Compound & Case & Functional & Remark & Result \\
\hline
Cl at the Σ9 (221)[1$\bar{1}$0] symmetric tilt grain boundary in fcc Cu & substituting for Cu, 2.61 solute atoms per nm² & PBEsol + Landauer transport & the same calculation in r2SCAN missed its lab check on pure metals' clean boundaries & change in specific resistance relative to the clean grain boundary 0.354 fΩ m²; specific resistance 0.599 fΩ m²; mean electron reflection probability 40.6 %; area-normalized Landauer conductance 0.6775 ×10¹⁵ S/m² \\
Rh substituting for Al at the asymmetric 52.2° grain boundary (3 -4 0)/(2 -11 10) (Σ75) in CsCl-type RhAl & lowest arrangement found, 1.5 antisite atoms per nm² & LAK + Landauer transport & the same calculation in r2SCAN missed its lab check on pure metals' clean boundaries; includes any change in the boundary's own structure & change in specific resistance relative to the clean grain boundary -1.11 fΩ m² \\
Mg solute at the Σ9 (114)[1$\bar{1}$0] STGB in bcc Mo & substituting for Mo, 1.19 solute atoms per nm² & r²SCAN + Landauer transport & this method missed its lab check on pure metals' clean boundaries; may not be converged & change in specific resistance relative to the clean grain boundary 0.014 fΩ m²; specific resistance 0.905 fΩ m²; mean electron reflection probability 52.7 %; area-normalized Landauer conductance 0.5821 ×10¹⁵ S/m² \\
P substituting for Si at the (011) twin boundary in C54 TiSi2 & 0.88 solute atoms per nm², with a the shortest axis and c the longest & PBEsol + Landauer transport & the same calculation in r2SCAN missed its lab check on pure metals' clean boundaries; the solute hardly binds there; the solute's site lies off the boundary plane; may not be converged & change in specific resistance relative to the clean grain boundary 0.024 fΩ m²; specific resistance 0.808 fΩ m²; mean electron reflection probability 33.1 %; area-normalized Landauer conductance 0.4092 ×10¹⁵ S/m² \\
Cl substituting for Ru at the Σ3 (112)[1-10] symmetric tilt grain boundary in CsCl-type RuAl & 2.29 solute atoms per nm² & LAK + Landauer transport & the same calculation in r2SCAN missed its lab check on pure metals' clean boundaries; may not be converged & change in specific resistance relative to the clean grain boundary 0.897 fΩ m²; specific resistance 1.59 fΩ m²; mean electron reflection probability 68.5 %; area-normalized Landauer conductance 0.4299 ×10¹⁵ S/m² \\
Ti_Cu substitution at the (112)[1$\bar{1}$0] STGB in θ-CuAl$_{2}$ & 1.21 solute atoms per nm² & PBEsol + Landauer transport & the same calculation in r2SCAN missed its lab check on pure metals' clean boundaries; may include another fault beside the boundary; a lower structure may exist; may not be converged & change in specific resistance relative to the clean grain boundary 0.215 fΩ m²; specific resistance 0.731 fΩ m²; mean electron reflection probability 42.9 %; area-normalized Landauer conductance 0.5869 ×10¹⁵ S/m² \\
tin on the Co sublattice at the Σ11 (113)[1$\bar{1}$0] symmetric tilt grain boundary in fluorite CoSi$_{2}$ & 2.13 solute atoms per nm² & LAK + Landauer transport & the same calculation in r2SCAN missed its lab check on pure metals' clean boundaries; may not be converged & change in specific resistance relative to the clean grain boundary 0.57 fΩ m²; specific resistance 2.63 fΩ m²; mean electron reflection probability 67.7 %; area-normalized Landauer conductance 0.2572 ×10¹⁵ S/m² \\
Si substituting for Ni at the Σ3 (112)[1-10] symmetric tilt grain boundary in CsCl-type NiAl & 2.49 solute atoms per nm² & r²SCAN + Landauer transport & this method missed its lab check on pure metals' clean boundaries; the solute changed the boundary's structure; may not be converged & change in specific resistance relative to the clean grain boundary 0.241 fΩ m²; specific resistance 0.532 fΩ m²; mean electron reflection probability 35.7 %; area-normalized Landauer conductance 0.6723 ×10¹⁵ S/m² \\
P-decorated (21$\bar{3}$1) twin boundary of hcp-Ru & interstitial, 3.21 solute atoms per nm² & LAK + Landauer transport & the same calculation in r2SCAN missed its lab check on pure metals' clean boundaries; may not be converged & change in specific resistance relative to the clean grain boundary -0.033 fΩ m²; specific resistance 0.745 fΩ m²; mean electron reflection probability 53.0 %; area-normalized Landauer conductance 0.7121 ×10¹⁵ S/m² \\
F at the Σ3(111)[1$\bar{1}$0] coherent twin boundary in fcc Rh & substituting for Rh, 1.33 solute atoms per nm² & PBEsol + Landauer transport & the same calculation in r2SCAN missed its lab check on pure metals' clean boundaries; may not be converged & change in specific resistance relative to the clean grain boundary 0.0985 fΩ m²; specific resistance 0.176 fΩ m²; mean electron reflection probability 28.0 %; area-normalized Landauer conductance 1.585 ×10¹⁵ S/m² \\
S at the Σ9 (221)[1$\bar{1}$0] symmetric tilt grain boundary in fcc Ir & substituting for Ir, 4.51 solute atoms per nm² & r²SCAN + Landauer transport & this method missed its lab check on pure metals' clean boundaries; may not be converged & change in specific resistance relative to the clean grain boundary 0.158 fΩ m²; specific resistance 0.792 fΩ m²; mean electron reflection probability 60.8 %; area-normalized Landauer conductance 0.7667 ×10¹⁵ S/m² \\
Co at the Σ7 (321)[-111] symmetric tilt grain boundary in bcc W & substituting for W, 5.32 solute atoms per nm² & LDA + Landauer transport & the same calculation in r2SCAN missed its lab check on pure metals' clean boundaries; the solute changed the boundary's structure; what a magnetic solute adds depends strongly on the functional; the functionals differ on the solute's moment; may not be converged; its magnetic state is unsure & change in specific resistance relative to the clean grain boundary 0.35 fΩ m²; specific resistance 1.41 fΩ m²; mean electron reflection probability 57.4 %; area-normalized Landauer conductance 0.4056 ×10¹⁵ S/m² \\
tungsten on the Sc sublattice at the Σ5 (210)[001] symmetric tilt grain boundary in L1₂-ordered Al$_{3}$Sc & 0.89 solute atoms per nm² & PBEsol + Landauer transport & the same calculation in r2SCAN missed its lab check on pure metals' clean boundaries; may not be converged & change in specific resistance relative to the clean grain boundary 0.14 fΩ m²; specific resistance 1.62 fΩ m²; mean electron reflection probability 48.4 %; area-normalized Landauer conductance 0.2985 ×10¹⁵ S/m² \\
Mn on the Si site at the (110) twin boundary in MnP-type NiSi & 1.47 solute atoms per nm² & PBEsol + Landauer transport & the same calculation in r2SCAN missed its lab check on pure metals' clean boundaries; what a magnetic solute adds depends strongly on the functional; may not be converged & change in specific resistance relative to the clean grain boundary 0.17 fΩ m²; specific resistance 1.31 fΩ m²; mean electron reflection probability 44.8 %; area-normalized Landauer conductance 0.3407 ×10¹⁵ S/m² \\